Ta2N (tantalum nitride) (space group P-31m, #162), solute Be atoms, Δμ_i ≤ 0 and vacancy E_f ≥ 0 as the only bounds on the rich limits, no limits from other compounds by optB86b-vdW on r2SCAN geometries (remark: the same calculation in r2SCAN missed its lab check) => Q (V_Ta mechanism, equilibrium, Ta-rich, from the most stable site) 6.81 eV, equilibrium E_a for Ta-vacancy-assisted diffusion from the ground-state site, N-rich 3.92 eV
TaN (tantalum nitride) (space group P-62m, #189), solute Cu atoms, Δμ_i ≤ 0 and vacancy E_f ≥ 0 as the only bounds on the rich limits, no limits from other compounds by RPBE on r2SCAN geometries (remark: the same calculation in r2SCAN missed its lab check; may not be converged with the cell's size; this route is in doubt) => Q (V_Ta mechanism, equilibrium, Ta-rich, from the most stable site) 5.73 eV, equilibrium E_a for Ta-vacancy-assisted diffusion from the ground-state site, N-rich 3.76 eV